Simulation summary

Sc4C (P-3m1)
functional: r²SCAN
density: 3.03 g/cm³
energy above competing phases: 87 meV/atom
cohesive energy: 5.00 eV/atom
states at Fermi level: 0.59 per eV per atom

La4Co2Sn5 (C2/m)
functional: r²SCAN
width of the hyperbolic range of photon energy: 0.00 eV
chroma C*: 2
lightness L*: 75.5
redness a*: 0.00
yellowness b*: 2
least plasma energy over polarisations: 0.72 eV

MgSb2Te4 (R-3m)
functional: phonons at Γ and the response to a field (r²SCAN+rVV10)
static permittivity, as AMSET was given it: 72.3
polar phonon's effective energy: 19 meV

Cd2Co3O8 (C2/m)
functional: r²SCAN
volume: 10.8 Å³ per atom

A15 Ti3Ir
functional: r²SCAN, from the optical spectrum
plasma energy of the free electrons: 3.28 eV

SrLaMgTaO6 (P21)
functional: HSE
calculated band gap: 5.88 eV

scheelite zirconium orthogermanate
functional: DD-RSH-CAM with spin-orbit coupling
calculated band gap: 6.92 eV

ZnCN2 (zinc carbodiimide) (P42/mmc), (101) surface
functional: r²SCAN
surface energy: 0.36 J/m²